compound, symmetry, functional, result
InBaGe, "P6₃/mmc, no. 194", r²SCAN, ε_2 at 0.5 eV excluding the intraband (Drude) term 24; ε_2 at 0.75 eV excluding the intraband (Drude) term 14; ε_2 at 1 eV excluding the intraband (Drude) term 13; ε_2 at 1.25 eV excluding the intraband (Drude) term 12; ε_2 at 1.5 eV excluding the intraband (Drude) term 14; ε_2 at 2 eV excluding the intraband (Drude) term 18
Na4SnSi2Se6, C2, HSE, theoretical direct band gap 2.44 eV; theoretical band-gap energy (incl. SOC) 2.21 eV; theoretical E_g^dir (with SOC) 2.41 eV
HfCa₃Si₂O₉, "P2₁/c, no. 14", r²SCAN, first-neighbor distance r(Si–O) 1.60 Å; first-neighbor distance r(Hf–O) 1.99 Å; first-neighbor distance r(Ca–O) 2.32 Å
NpRb₂I₂Br₄, "C2/m, no. 12", r2SCAN+rVV10 shifted to the HSE06 gap, lowest photon energy with direct absorption coefficient α_dir ≥ 1 μm⁻¹ 2.92 eV; theoretical E_onset − E_g 0.14 eV; lowest photon energy with direct absorption coefficient α_dir ≥ 10 μm⁻¹ 3.71 eV; α at 589 nm (direct transitions only) 0.00 per μm; η_max of an ideal 0.5 μm thick solar cell (direct transitions only) 4.7 %
Au₅AgMg₃, "P6₃/mcm, no. 193", r²SCAN, unscreened free-carrier plasma energy ħω_p 6.88 eV; smallest eigenvalue of the unscreened plasma frequency tensor 6.83 eV; plasmonic quality factor −ε_1/ε_2 at 633 nm 2.1; α_s (opaque sample) 18 %; luminous transmittance T_lum for a 10 nm thin film 35 %; spectral width of the indefinite-permittivity range 0.00 eV
CaTi₄As₆O₂₄, "R3̄, no. 148", HSE, theoretical E_gap 4.86 eV
Bi₃Ca, "Cmcm, no. 63", r2SCAN+rVV10, V/N 31.4 Å³ per atom
SnSr₂S₄, "Cmmm, no. 65", r2SCAN+rVV10, effective mass of holes in the c direction 0.38 m_e; hole eff. mass (a direction) 1.2 m_e; hole eff. mass (b direction) 2.9 m_e
SrCuGa3, I4mm, r²SCAN, theoretical E_gap 0.00 eV
C₅H₃ClCuN₂O₂, "Pbcm, no. 57", r2SCAN+rVV10, first-neighbor distance r(C–H) 1.08 Å; first-neighbor distance r(C–O) 1.26 Å; first-neighbor distance r(C–N) 1.33 Å; first-neighbor distance r(Cu–N) 1.94 Å; first-neighbor distance r(Cu–Cl) 2.61 Å
Sn₃Cu₂, "P6₃/mmc, no. 194", r²SCAN, compression modulus 78 GPa
cesium pentaborate, "Pnma, no. 62", r²SCAN, shear modulus of elasticity 39.3 GPa; Young's modulus of elasticity 93.7 GPa; Poisson ratio (ν) 0.19; ρ_calc 3.27 g cm⁻³; bulk modulus under hydrostatic loading 33.8 GPa; universal anisotropy index A^U 3.8
RhEuSiN, "P4/nmm, no. 129", r²SCAN, V/N 16.0 Å³ per atom
CrMgSi₂O₆, "P2₁/c, no. 14", r2SCAN+U shifted to the HSE06 gap, lowest photon energy with direct absorption coefficient α_dir ≥ 1 μm⁻¹ 3.34 eV; theoretical E_onset − E_g 0.07 eV; lowest photon energy with direct absorption coefficient α_dir ≥ 10 μm⁻¹ 6.55 eV; α at 589 nm (direct transitions only) 0.00 per μm; η_max of an ideal 0.5 μm thick solar cell (direct transitions only) 1.1 %
Ra₂N₂H, "C2/c, no. 15", r²SCAN, N 2p orbital occupancy per atom 3.7; band center ε_2p − E_F of occupied N states -4.55 eV; H 1s orbital occupancy per atom 1.6; band center ε_1s − E_F of occupied H states -3.43 eV
LaSi₅, "Immm, no. 71", r²SCAN, V/N 18.7 Å³ per atom